First-principles data

ωB97M-V//r2SCAN+rVV10 run on α-cristobalite SiO2(101) with 4.9 single Si-OH groups per nm², reaction O-SiHMe2* + O3 → O-SiHMe(OOOMe)* (oxidant's insertion; following O-H* + SiH2Me2 → O-SiHMe2* + H2; the grafted Si is bonded to one O of the surface), 1.63 nm² slab cell (remark: not checked against measurements; a lower path may exist; a spin crossing wasn't calculated; one determinant describes ozone poorly; other bonds change too) finished: energy barrier measured from the adsorbed state = 1.27 eV, relative energy of the transition state (zero = separated reactants) = 0.94 eV, reverse barrier = 4.27 eV, Ea,overall (largest energy increase from any state to a later one) = 1.27 eV